| formula | space group | theory | mean atomic volume [Å³ per atom] |
|---|---|---|---|
| AuCa₂Sr | Pnma, No. 62 | r2SCAN | 35.2 |